DFT results

Cu2 La1 Zn2 in I4/mmm, +3% biaxial strain in the (110) plane
functional: AM05
density of states N(E) averaged over approximately E_F ± 0.2 eV: 0.611 states/eV per atom
E_strain: 4.812 meV per atom
average in-plane stress (tensile positive): 1.630 GPa

Bi1 Ni6 V1 in P4/mmm
functional: WC
remark: doubtful: the average over energy may be far from the value at the Fermi level itself, and can even change the other way
density of states N(E) averaged over approximately E_F ± 0.2 eV: 0.832 states/eV per atom